crystal  symmetry  case  theory  result
VMoF6  R-3  -  DFT-HSE06  a-axis length 5.304 Å; lattice parameter c 13.83 Å; D_calc 3.857 g/cm3; mean NN distance 1.958 Å
SrPbHf2O6  Imm2  +1.5% biaxial strain in the (100) plane  DFT-HSE06  a-axis length 5.733 Å; cell parameter along the b axis 8.242 Å; lattice parameter c 5.901 Å; D_calc 8.907 g/cm3; mean NN distance 2.172 Å; d_min(O–first shell) 2.065 Å